Computed values

r²SCAN+rVV10//rev-vdW-DF2 run on dissociation of adsorbed SiI2OCH3 into SiIOCH3* and I* on Si-terminated TaSi2(10-12) (remark: not checked against measurements; a pose with a barely broken bond is lower; the surface itself rearranges) finished: ΔE of reaction with adsorbates at infinite separation = -0.43 eV
r²SCAN-D4//ωB97X-D3(BJ) run on gas-phase bond fission of AsHBr2 yielding AsHBr + Br (remark: not checked against measurements) finished: bond dissociation energy at 0 K = 2.62 eV